## V₆RhSi in Pm-3
DFT-r2SCAN results
modulus of elasticity in shear: 104 GPa
Young modulus: 270 GPa

## W2Si in I4/mcm
the bands' velocities (r2SCAN, with PBEsol's spin-orbit correction) results
r2SCAN plasma energy including any spin-orbit correction: 5.41 eV

## Cu₄Al in P2₁3
r2SCAN, for the best-conducting or the mean polarisation results
lowest plasmon energy for the electric field along the most conductive direction or averaged over directions: 15.38 eV

## Cs₂AgNbS₄ in Fddd
HSEsol, of the electrons alone, at long wavelengths results
Δn: 0.254
real part of the refractive index: 1.951